First-principles data

We ran HSE on orthorhombic ordered Cd₀.₅Zn₀.₅Te (Pmc2₁) (applied [100]–[001] shear of +1.5%) and found that its calculated band gap E_g is 1.81 eV.
When RbNbCl6 (R-3) (at 8 GPa) is calculated with HSE, the calculated band gap E_g is 2.98 eV.